[transition-state theory on ωB97M-V//r2SCAN+rVV10] 4H-SiC(0001), with one H on each top Si atom, butanethiol adsorbed, 0.98 nm² cell, gas at 10 Pa (remark: not checked against measurements; on the hexagonally stacked one of this polytype's two terraces): log10 of the equilibrium fractional coverage by the intact molecule, ignoring reactions (250 °C) = -8.6
[optB88-vdW//rev-vdW-DF2] Al atom adsorbed on Ir(111) at an Al precoverage of 11.6 nm⁻², cell cross-section 1.03 nm^2 (remark: the same calculation in rev-vdW-DF2 missed its lab check on clean surfaces; the surface itself rearranges; the layer rearranges into a higher form than its reference, and a lower one may exist; the search may have missed a lower arrangement of the layer): formation energy (against Al(s)) = -0.32 eV, change in adsorption energy from the clean surface (positive if weaker) = 0.98 eV
[HSE06 on r2SCAN+rVV10 geometries] Ga vacancy complexed with substitutional O on the N site at the 180° (10-10) domain wall in wurtzite GaN, IDB* zigzag wall, q = -2, defect sites (0.333, 0.667, 0) and (0.333, 0.667, -0.5) in the paraelectric reference cell, 99 Å² of wall per defect, wall kept planar as it moves (remark: not checked against measurements): barrier for the same area of wall without the defect = 3.425 eV
[binary-encounter-Bethe (BEB) theory on Hartree-Fock orbitals with an ωB97M-V threshold] gaseous RhCl(OH), name: chloro(hydroxo)rhodium (remark: not checked against measurements; Hartree-Fock's electronic state may differ from DFT's): electron-impact ionization rate coefficient (Maxwellian electrons, kT = 2 eV) = 2.2e-16 m³/s, electron-impact ionization rate coefficient (Maxwellian electrons, kT = 3 eV) = 1.9e-15 m³/s, electron-impact ionization rate coefficient (Maxwellian electrons, kT = 5 eV) = 1.2e-14 m³/s, electron-impact ionization rate coefficient (Maxwellian electrons, kT = 10 eV) = 6.5e-14 m³/s
[HSE06 hybrid DFT] a Si dangling bond (backed by three N) with added H near the interface of SiO2 on Si3N4 (model 2), 5.4 Å into the amorphous Si3N4 from interface 1 (remark: one site in one model; the defect moves or rebonds away from this site; a lower structure may be missing; not checked against measurements): passivation reaction energy (negative if exothermic) exchanging atoms with H2 molecules (Fermi level at mid-gap of amorphous Si3N4) = -0.48 eV
[HSE06 on r2SCAN+rVV10 geometries] slab model of the tetragonal ZrO2 (110) surface (P42/nmc, free-standing, 7 cation layers), hkl relative to a 3.6 Å × 3.6 Å × 5.2 Å cell, unpassivated (remark: this method missed its lab check; it may have no barrier to the lower form; only metastable; the k-mesh can miss a band edge): ionisation energy (from the bulk band edge, mean of both faces) = 8.86 eV
[scalar-relativistic r2SCAN] I–Hg pair (neutral atoms, isolated), pair potential normalized to the Coulomb repulsion of the bare nuclei, lowest electronic state obtained (remark: not checked against measurements): screening function (2.6 Å apart) = -3.08e-05
[r2SCAN meta-GGA] InGaZnO4 (space group P2/m), H migration by the interstitial mechanism, with its cations ordered, path: the lowest for long-range travel along one line, charge +1 (remark: a rival form or path lies close; not checked against measurements): lowest principal value of the saddle's elastic dipole less the ground state's orientation average (positive if it expands the crystal) = -5.8 eV, middle principal value of the saddle's elastic dipole less the ground state's orientation average (positive if it expands the crystal) = -1.5 eV, highest principal value of the saddle's elastic dipole less the ground state's orientation average (positive if it expands the crystal) = 4.6 eV
[r2SCAN+rVV10] 6-atom palladium cluster on oxygen-covered Ru(0001) (1/4 monolayer, hcp hollows, 2×2), best structure from the search, no reaction with the substrate (remark: this method missed its lab check; a larger cell may hold a lower, longer shape; rests on an intact structure that is metastable against reacting with the surface; the slab's magnetism may be an artefact; this method wrongly makes the bulk metal magnetic): energy per atom relative to the bulk metal = 0.52 eV
[r2SCAN + SOC] Li2MgIn (space group #225), at the r2SCAN equilibrium geometry: mean Fermi velocity = 10.6 ×10⁵ m/s
[HSE06-D3//r2SCAN+rVV10] thiophene adsorbed on Si(100)-(2×1), with one OH and one H on each dimer, and every OH on the same side of the row, undissociated, 0.85 molecules/nm² (remark: not checked against measurements): adsorption energy (negative if bound) = -0.49 eV
[r2SCAN meta-GGA] C (space group #227), intrinsic stacking fault (ISF) on (111): fault energy = 296 mJ/m², fault energy before relaxation = 349 mJ/m²
[PBE0-D3(BJ)//ωB97X-D3(BJ)] gas-phase negative-ion formation process SnF + e⁻ → F⁻ + Sn (remark: not checked against measurements; an atom's spin-orbit lowering may be too small): thermochemical threshold energy at 0 K = 1.60 eV
[r2SCAN+rVV10] amorphous SiO2 network averaging 1/6 OH group per Si atom (model stoichiometry Si36O75H6), reaction Si-OH + H2O → Si-OH + H2O of one molecule with one Si-OH bond, at one 1.61 Å bond picked for a low transition state, with the attacked Si bonded to 4 O, and the leaving O to 1 H and 1 Si at an angle of 120° to the bond, with the molecule beside it, before it reacts (remark: the glass is a bond-switching model): distance from the attacked Si to the leaving O = 1.60 Å, distance from the attacked Si to the molecule's O = 3.55 Å, distance from the molecule's O to the transferred H = 0.98 Å, distance from the leaving O to the transferred H = 2.97 Å
[RPBE] NiSi (space group #62), cobalt at the nickel position (remark: not checked against measurements): formation energy relative to that of Co's most stable site (extreme Ni-rich limit, where a native defect costs no energy) = 0.00 eV, formation energy relative to that of Co's most stable site (extreme Si-rich limit, where a native defect costs no energy) = 0.00 eV, formation energy relative to that of Co's most stable site (chemical potentials midway between their two extremes) = 0.00 eV
[scalar-relativistic r2SCAN] He–Sc pair (neutral atoms, isolated), lowest-lying state found, unrestricted orbitals (remark: spin-contaminated, so the true ground state's may differ): net number of unpaired spins (2 Å apart) = 1, net number of unpaired spins (2.2 Å apart) = 1, net number of unpaired spins (2.4 Å apart) = 1, net number of unpaired spins (2.6 Å apart) = 1, net number of unpaired spins (2.8 Å apart) = 1, net number of unpaired spins (3 Å apart) = 1
[r2SCAN+rVV10] Si0.5Ge0.5(100)-(2×1), with one H on each dimer atom, etch step (*Ge)2Si(OH)2 + H2O(g) → (*Ge)Si(OH)3 + *GeH (H2O breaking the Si-Ge back bond; once the site has reacted with 1 H2O), at the Si that starts bonded to O at 1.64, O at 1.65, Ge at 2.38 and Ge at 2.39 Å, whose 2.38 Å bond breaks, 1.22 nm² cell (remark: one random arrangement of the alloy; so low a frequency is only rough): lower bound on the transition state's imaginary frequency = 75 cm-1
[HSE06 on r2SCAN geometries] amorphous oxide with a metal composition of In:Ga:Zn = 2:1:2, Ga atom (bonded to 5 O; 3.91 Å from the defect) at an O vacancy (charge 0; the missing O was bonded to 1 In, 1 Ga and 1 Zn; nearest metals Zn at 1.7 Å, In at 1.8 Å, Ga at 2.4 Å, Zn at 2.9 Å and In at 3.2 Å) (remark: such values missed their lab check; a learned potential made the glass): quadrupole coupling C_Q of ⁷¹Ga = -18.3 MHz
[PBEsol + transition-state theory with r2SCAN vibrations] CuAl (space group C2/m), Cu vacancy, cell with β = 125° (remark: the same calculation in r2SCAN missed its lab check on diffusion in compounds): log10 of the defect's own diffusion coefficient in cm²/s at 300 °C (along b) = -13.0
[r2SCAN meta-GGA] an extra Co atom in amorphous SiO2, charge -1, mean over cells' lowest sites (remark: this method missed its lab check; a learned potential made the glass): distance from Co to its nearest atom = 1.87 Å
[r2SCAN+rVV10] one In atom on free-standing pristine monolayer GaSe (remark: not checked against measurements): barrier to pass through the sheet from where it lands = 1.98 eV
[DD-r2SCAN] alpha-quartz SiO2 (space group #154), bismuth at the silicon position, spin state with total moment 0 μB for defect charge +1 and 1 μB for defect charge 0: mass-weighted displacement ΔQ between the charge states (+1/0) = 6.01 amu^½ Å, largest displacement of an atom between the charge states (+1/0) = 0.64 Å
[rev-vdW-DF2] MeCp adsorbed on Si-terminated PtSi(011) (axes b < a < c): shortest bond from adsorbate C to surface Si = 1.94 Å, shortest bond from adsorbate C to surface Pt = 2.29 Å, longest C-C bond length within the adsorbate = 1.53 Å
[HSE06-D3(BJ)//r2SCAN+rVV10] GaF3 in amorphous form, reaction GaCl2* + F* + SiCl4(g) → GaCl3* + SiFCl3(g) at a top Ga atom (originally bonded to 5 F), 1.39 nm^2 surface supercell (remark: not checked against measurements; a state may be metastable; one site of one small amorphous model): reaction energy of the ligand's uptake = -0.43 eV